DFT results

At the SevenNet-l3i5 (machine-learned potential) level, Sc2AsPO8 (I-4m2) shows a transverse wave speed cT in a polycrystalline solid of 4.181 km s⁻¹ and a θD from the mean sound velocity of 617.1 K.

According to PBEsol, a (11-20) slab of ordered Al0.5Ga0.5P (P3m1, No. 156) (3.9 Å slab) has an ionization potential (IP) of 5.78 eV.